First-principles data

With revPBE, we obtain for a neutral Al vacancy (site 4 of 4) in Ti2NbAl9 (P-1) (24-atom cell) a near-Fermi-level density of states (DOS, window half-width ≈ 0.4 eV) of 0.521 states/eV per atom.
With DFT (LDA), we obtain for As at the Sn position (As_Sn) in AuSn4 (C2/c, #15) (1 of 24 replaced) a near-Fermi-level density of states (DOS, window half-width ≈ 0.4 eV) of 0.420 states/eV per atom.
Calculations on Sn3GeSe8 (C2/m, #12) with DFT (LDA) yield a near-Fermi-level density of states (DOS, window half-width ≈ 0.4 eV) of 0.192 states/eV per atom.
With DFT (PBE), we obtain for Sn2GeSi (P3m1, #156) a near-Fermi-level density of states (DOS, window half-width ≈ 0.4 eV) of 0.129 states/eV per atom.
Calculations on Al at the Sn position (Al_Sn) in SiSn (R-3m, #166) (dopant: Al, 7.14%) with DFT (PBE) (remark: doubtful) yield a near-Fermi-level density of states (DOS, window half-width ≈ 0.4 eV) of 0.211 states/eV per atom.
With vdW-DF-cx, we obtain for a neutral Ba monovacancy (V_Ba) in Ba2CuO3 (Immm, #71) (supercell of 30 atoms) a near-Fermi-level density of states (DOS, window half-width ≈ 0.4 eV) of 0.245 states/eV per atom.
With DFT (LDA), we obtain for a neutral Mn monovacancy (V_Mn) in Heusler MnCo2Si (Fm-3m, #225) (supercell of 32 atoms) a near-Fermi-level density of states (DOS, window half-width ≈ 0.4 eV) of 0.543 states/eV per atom, a spin polarization around the Fermi energy of 41.28 %, a M_tot per cell of 33 μB and a largest on-site spin moment of 2.744 μB.
With DFT (LDA), we obtain for a neutral Ag monovacancy (V_Ag) in Li3Ag (Fm-3m, #225) (supercell of 32 atoms) a near-Fermi-level density of states (DOS, window half-width ≈ 0.4 eV) of 0.365 states/eV per atom.
With DFT (LDA), we obtain for a neutral C monovacancy (V_C) in KMo2AgC2 (P-6m2, #187) (supercell of 24 atoms) a near-Fermi-level density of states (DOS, window half-width ≈ 0.4 eV) of 0.681 states/eV per atom.
Calculations on a neutral Y monovacancy (V_Y) in YSc4N5 (I4/mmm, #139) (supercell of 50 atoms) with DFT (PBEsol) yield a near-Fermi-level density of states (DOS, window half-width ≈ 0.4 eV) of 0.215 states/eV per atom.
Calculations on Hf2Zr3TaN6 (P3m1, #156) with LAK yield a near-Fermi-level density of states (DOS, window half-width ≈ 0.4 eV) of 0.271 states/eV per atom.
With DFT (PBEsol), we obtain for a neutral Zr vacancy in Zr3Fe4Sb2 (P31m) (27-atom cell) (remark: doubtful) a near-Fermi-level density of states (DOS, window half-width ≈ 0.4 eV) of 0.984 states/eV per atom, a spin polarization around the Fermi energy of -10.86 %, a M_tot per cell of 8.05 μB and a largest on-site spin moment of 2.533 μB.
With rSCAN, we obtain for ZnGeFe4O8 (F-43m, #216) a near-Fermi-level density of states (DOS, window half-width ≈ 0.4 eV) of 0.350 states/eV per atom, a spin polarization around the Fermi energy of -99.97 % and a largest on-site spin moment of 3.902 μB.
Calculations on NiRu3Si8 (Pm-3m, #221) with DFT (PBEsol) (remark: doubtful) yield a near-Fermi-level density of states (DOS, window half-width ≈ 0.4 eV) of 0.474 states/eV per atom.
Calculations on a neutral Se monovacancy (V_Se) in ZrSeTe (P-6m2, #187) (supercell of 24 atoms) with PBE+D3(BJ) yield a near-Fermi-level density of states (DOS, window half-width ≈ 0.4 eV) of 0.485 states/eV per atom.
With DFT (PBE), we obtain for Mg at the Li position (Mg_Li) (site 1 of 2) in Li2AgF4 (C2/c, #15) (dopant: Mg, 12.5%) (remark: doubtful: the average over energy may be far from the value at the Fermi level itself, and can even change the other way) a near-Fermi-level density of states (DOS, window half-width ≈ 0.4 eV) of 0.360 states/eV per atom.
With DFT (r2SCAN), we obtain for a neutral Hf monovacancy (V_Hf) in Ti3HfCN3 (R3m, #160) (biaxial ε∥ = +4.5% on (0001), 32 atoms/cell) a near-Fermi-level density of states (DOS, window half-width ≈ 0.4 eV) of 0.321 states/eV per atom.
With PBE+D3, we obtain for Ag3In (P-6m2, #187) (remark: doubtful) a near-Fermi-level density of states (DOS, window half-width ≈ 0.4 eV) of 0.288 states/eV per atom.
With DFT (PBE), we obtain for a neutral N monovacancy (V_N) (next to 2 Hf and 4 Zr) in HfZrN2 (P-1, #2) (supercell of 32 atoms) a near-Fermi-level density of states (DOS, window half-width ≈ 0.4 eV) of 0.337 states/eV per atom.
Calculations on Cu substituting for Ni (next to 4 Co, 4 Mn and 4 Ni) in Mn2Co3Ni3 (P-4m2) (8.33% Cu) with DFT (PBE) yield a near-Fermi-level density of states (DOS, window half-width ≈ 0.4 eV) of 1.333 states/eV per atom, a spin polarization around the Fermi energy of 4.09 % and a largest on-site spin moment of 3.005 μB.
With DFT (PBE), we obtain for FePt3 (Pmmm, #47) a near-Fermi-level density of states (DOS, window half-width ≈ 0.4 eV) of 1.043 states/eV per atom, a spin polarization around the Fermi energy of -11.69 % and a largest on-site spin moment of 3.106 μB. In experiments on FePt3 (Cu3Au type, Pm-3m), the ordered moment is 3.3 μB (for Fe, atomically ordered, neutron diffraction).
With r²SCAN+rVV10, we obtain for Pt2STeSe2 (P3m1, #156) a near-Fermi-level density of states (DOS, window half-width ≈ 0.4 eV) of 0.267 states/eV per atom.
With DFT (PBE), we obtain for Hf2Zr2MoC5 (R-3m, #166) a near-Fermi-level density of states (DOS, window half-width ≈ 0.4 eV) of 0.239 states/eV per atom.
Calculations on a neutral Nb vacancy in TaNbAl6 (Cmmm) (under -0.75% of biaxial strain in the (010) plane ({001} on the underlying tetragonal axes), 32-atom cell) with r²SCAN+SOC yield a near-Fermi-level density of states (DOS, window half-width ≈ 0.4 eV) of 0.225 states/eV per atom.
With optB88-vdW, we obtain for a neutral Ta monovacancy (V_Ta) in TaWSSe3 (P3m1, #156) (supercell of 24 atoms) a near-Fermi-level density of states (DOS, window half-width ≈ 0.4 eV) of 0.245 states/eV per atom.
Calculations on Ga3PAsSb (P3m1, #156) with PBE+D3(BJ) yield a near-Fermi-level density of states (DOS, window half-width ≈ 0.4 eV) of 0.044 states/eV per atom.
With DFT (PBEsol), we obtain for Ti at the Hf position (Ti_Hf) in C14 HfAl2 (P63/mmc, #194) (1 of 12 replaced) a near-Fermi-level density of states (DOS, window half-width ≈ 0.4 eV) of 0.371 states/eV per atom.
Calculations on MoCrAl (I4mm, #107) with DFT (r2SCAN) (remark: doubtful) yield a near-Fermi-level density of states (DOS, window half-width ≈ 0.4 eV) of 0.715 states/eV per atom.
With DFT (PBE), we obtain for LaNiBN (P4/nmm, #129) a near-Fermi-level density of states (DOS, window half-width ≈ 0.4 eV) of 0.430 states/eV per atom.
Calculations on Fe4PbAs (P4mm, #99) with DFT (PBE) yield a near-Fermi-level density of states (DOS, window half-width ≈ 0.4 eV) of 0.782 states/eV per atom, a spin polarization around the Fermi energy of -20.98 % and a largest on-site spin moment of 2.522 μB.
Calculations on a neutral Al monovacancy (V_Al) in CsCl-type AlIr (supercell of 32 atoms) with DFT (r2SCAN) (remark: doubtful) yield a near-Fermi-level density of states (DOS, window half-width ≈ 0.4 eV) of 0.121 states/eV per atom.
With DFT (PBEsol), we obtain for a neutral Nb vacancy (next to 4 S and 3 Se) in a sheet of PdNb2S3Se3 (27-atom cell) a near-Fermi-level density of states (DOS, window half-width ≈ 0.4 eV) of 0.194 states/eV per atom.